Simulation summary

Crystal, Symmetry, Method, Computed fundamental gap including spin–orbit effects [eV]
BaPtZn2, Cmcm, r²SCAN, 0.00
NbTi3Hf, P-1, r²SCAN, 0.00
Pd3Sr2GeSb4, P-4m2, HSE, 0.00
AgIrTe4, P2/m, r²SCAN+rVV10, 0.00
Ru5W, Amm2, r²SCAN, 0.00
PaLaK2Se4, P2/m, r²SCAN+rVV10, 0.00
SnPt6V, P4/mmm, r²SCAN, 0.00
Pt2MgY2, P4/mbm, r²SCAN, 0.00
Pt2RhRuLa6, R3, r²SCAN, 0.00
SnPtSr2, P21/m, r²SCAN, 0.00
AlAuPdMn, F-43m, r²SCAN, 0.00
SnZnCa, P63/mmc, HSE, 0.00
InIrBaGe, P4/nmm, r²SCAN, 0.00
PtNiTe3, R-3m, HSE, 0.00
Ba2PtBi3, Fmmm, r²SCAN+rVV10, 0.00
IrLa2Ca2, P4/mmm, r²SCAN, 0.00